Calculated properties

La2ScGaO6 (#225) | DFT (PBEsol) | a-axis length 7.886 Å | ρ 6.615 g/cm³ | mean nearest-neighbour distance 2.109 Å | shortest La–neighbor distance in the first coordination shell 2.789 Å | maximum first-shell La–neighbour separation r_max 2.789 Å
Ga5AlSb6 (P3m1) | r2SCAN meta-GGA | a-axis length 4.347 Å | cell length c 21.24 Å | ρ 5.286 g/cm³ | mean nearest-neighbour distance 2.656 Å | shortest Ga–neighbor distance in the first coordination shell 2.650 Å | maximum first-shell Ga–neighbour separation r_max 2.661 Å
ordered Ge0.5Si0.5O2 (#7) | DFT (PBEsol) | electron effective mass 0.61 m₀
Pb2TiRuO6 (#123) | r2SCAN meta-GGA (remark: doubtful) | spin polarisation in the vicinity of the Fermi level -71.92 % | largest local spin magnetic moment μ_spin 1.089 μ_B